DFT results

low-density a-InGaZnO4 model with ρ = 4.75 g·cm⁻³, O atom (bonded to 2 Ga and 1 Zn; 3.11 Å from the defect) at interstitial H (charge +1; as a hydroxyl; nearest metals Ga at 2.4 Å, In at 2.6 Å, Zn at 2.8 Å, Ga at 3.2 Å and Zn at 3.3 Å)
functional: r2SCAN
remark: not checked against measurements; a learned potential made the glass; without the cell's charged background, about 0.2 eV higher per unit of positive charge; with the core hole its sign may differ
initial-state ΔBE(O 1s) vs. the O mean in the defect-free film: 0.23 eV
initial-state ΔBE(O 1s) vs. the same atom without the defect: 0.08 eV